Q: What does PET-OMat-S (machine-learned potential) give for CdPd2 in P63/mmc, #194?
A: The formation energy is -0.28 eV per atom.

Q: What does LDA give for AlCu in Cmcm, #63 (remark: doubtful: it includes the strain energy of another functional's geometry)?
A: The formation energy is -0.20 eV per atom.
In experiments on AlCu (C2/m), the formation enthalpy is -9.8 kcal/mol, or -0.212 eV/atom (298 K).

Task: estimate the PBEsol result for Al4RhNi in Cmmm, #65.
Answer: formation energy -0.60 eV per atom

Task: estimate the r2SCAN+D3(BJ) result for SeBr3 in Cm, #8.
Answer: formation energy -0.33 eV per atom

Task: estimate the LDA result for Ti2Rh2CoCuAl2 in P-4m2.
Answer: formation energy -0.72 eV per atom

Q: What does PBEsol give for MoMgO4 in P4/nbm, #125?
A: The formation energy is -2.29 eV per atom.
Experiment gives MoMgO4 (monoclinic, C2/m) a formation enthalpy of -1400.4 kJ/mol (298 K).

Q: What does rVV10 give for Cu2TeI6 in R-3, #148?
A: The formation energy is -0.46 eV per atom.

Task: estimate the r2SCAN result for ordered Ga0.2Al0.8P0.2As0.8 in Imm2, #44.
Answer: formation energy -0.61 eV per atom

Task: estimate the HSE06 result for Ti2Co3Zn in R-3m (remark: doubtful: it includes the strain energy of another functional's geometry).
Answer: formation energy 0.21 eV per atom

Q: What does LDA give for ordered SnCd0.5Zn0.5Se2 in I-42m, #121?
A: The formation energy is -0.26 eV per atom.

Q: What does r2SCAN give for KAg3F6 in Cmmm?
A: The formation energy is -1.65 eV per atom.

Q: What does PBEsol+D3 give for In4NP2As in P3m1, #156 (remark: doubtful: it includes the strain energy of another functional's geometry)?
A: The formation energy is -0.03 eV per atom.

Task: estimate the LAK result for BaKAs in F-43m, #216.
Answer: formation energy -0.92 eV per atom

Q: What does r2SCAN give for Ga4Al3N4P3 in Imm2, #44?
A: The formation energy is -0.58 eV per atom.

Q: What does WC give for Cd2SrSb2 in P-3m1, #164 (remark: doubtful: it includes the strain energy of another functional's geometry)?
A: The formation energy is -0.50 eV per atom.

Q: What does WC give for CoHf6Se2 in P-62m, #189 (remark: doubtful: it includes the strain energy of another functional's geometry)?
A: The formation energy is -0.67 eV per atom.